Simulation summary

| formula | space group | case | method | remark | result | expt. |
|---|---|---|---|---|---|---|
| rhombohedral SiSn | R3m | -2.25% uniaxial strain along [11-20] | LAK | - | density of states within about 0.2 eV of the Fermi level 0.065 states/eV per atom; energy relative to the unstrained cell 4.549 meV/atom; uniaxial stress, positive in tension -2.219 GPa | - |
| TiNbCu4 | F-43m | - | DFT-LDA | - | density of states within about 0.2 eV of the Fermi level 1.659 states/eV per atom | - |
| trigonal MgBrI | P3m1 | -1.6% uniaxial strain along [11-20] | PBE+D3(BJ) | - | energy relative to the unstrained cell 1.281 meV/atom; uniaxial stress, positive in tension -0.837 GPa | - |
| ferroelectric LiNbO3 | R3c | - | DFT (PBEsol) | - | static dielectric constant 39 | static permittivity = 28 (single crystal, along polar axis) |
| hexagonal TiMoS4 | P-6m2 | on the lattice of ZrMoS4 | vdW-DF2 | doubtful | density of states within about 0.2 eV of the Fermi level 0.233 states/eV per atom | - |
| Ga2NP | P-3m1 | - | rev-vdW-DF2 | - | density of states within about 0.2 eV of the Fermi level 0.264 states/eV per atom | - |
| orthorhombic Cd2Zn2Se3Te | Pmm2 | +3.6% shear strain between [001] and [010] | DFT (PBE) | - | computed band gap 0.4 eV | - |
| monoclinic SiGe | Cm | at 1 GPa | PBEsol0 | - | computed smallest direct gap 2.171 eV | - |
| orthorhombic NiCrO4 | Cmcm | - | PBE0 | - | magnetic moment 0.3 μB per atom | - |
| orthorhombic MgCd2SnO4 | Amm2 | -1% uniaxial strain along [010] | LAK | - | electron effective mass 0.37 electron masses | - |
| monoclinic Mg2GaAl3O8 | C2/m | - | DFT (PBE) | - | electron effective mass 0.33 electron masses | - |
| monoclinic LiAgMnO2 | C2/c | - | PBE+U | - | largest spin moment on one atom 4.460 μB | - |